tetragonal Cd3SnSe4 in I-42m, tetragonal by PET-OMat-S (machine-learned potential) (remark: doubtful: the cell is unstable against strain in DFT) -> elastic constant C11 48.59 GPa, elastic constant C12 36.89 GPa, elastic constant C13 36.13 GPa, elastic constant C33 47.91 GPa, elastic constant C44 -2.07 GPa
orthorhombic CaBi2O4 in Fdd2, orthorhombic, (010) slab, 8.9 Å film by SOGGA -> ionization potential 4.83 eV
cubic Cu7Si in Fm-3m, cubic, Ga_Si defect, 1 in 4 by GAM (remark: doubtful: it includes the strain energy of another functional's geometry) -> substitution energy 0.29 eV
trigonal Zr5Te6 in P-3m1, trigonal, I_Te defect (site 1 of 3), 1 in 18 by HSE -> density of states within about 0.4 eV of the Fermi level 0.424 states/eV per atom